NbVO5 (space group Cm), (010) surface, 3.7 Å film by PET-MAD-S 1.6 (machine-learned potential) => surface formation energy 0.6 J m⁻²
Bi2Sn3 (0001) surface (space group P-3m1), 14.0 Å film by PBE => mean NN distance 3.139 Å, vertical distance between the film's topmost and bottommost nuclei 10.21 Å, smallest interatomic separation 3.089 Å